Calculated properties

compound & space group & case & functional & remark & result \\
\hline
monoclinic Co₂Ge₃La₂PbSi₂ & No. 8 & - & SOGGA11 & doubtful: it includes the strain energy of another functional's geometry & relative energy vs. C2 ordering 4.993 meV/atom \\
cubic Al₂Ir & No. 225 & under uniaxial strain of +2% in the [111] direction & SCAN & - & V/N 17 A^3/atom \\
tetragonal AuGaSe₄Sn & No. 82 & - & MACE-MPA-0 (machine-learned potential) & - & arithmetic mean of the Voigt and Reuss shear moduli 13.44 GPa; Hill Young's modulus EH 35.01 GPa; elastic modulus C11 40.97 GPa; elastic modulus C12 20.91 GPa; elastic modulus C13 25.16 GPa; elastic modulus C33 41.43 GPa \\
antiperovskite Ba3SnO & Pm-3m & +1.5% uniaxial strain along [001] & DFT-r2SCAN & - & calculated Eg 0.0 eV \\
Pd2CuIn & P4/mmm & +1% biaxial strain in the (110) plane & DFT-r2SCAN & - & unit-cell parameter a 4.064 angstrom; cell parameter along the c axis 3.732 angstrom; volumetric mass density 10.54 g/cm3; average nearest-neighbor distance 2.759 angstrom; min. Pd–1NN distance 2.759 angstrom; first-shell Pd bond distance (max.) 2.901 angstrom \\
monoclinic CK₂O₃ & No. 11 & in the unit cell of Ag₂CO₃ & DFT (LDA) & - & calculated Eg 4.9 eV \\
tetragonal SeSiW & No. 129 & - & rev-vdW-DF2 & - & electronic density of states near the Fermi level (within about 0.2 eV) 0.399 states/eV per atom \\
SrMg2PbTe4 & P2/m & - & WC & - & V/N 30 A^3/atom \\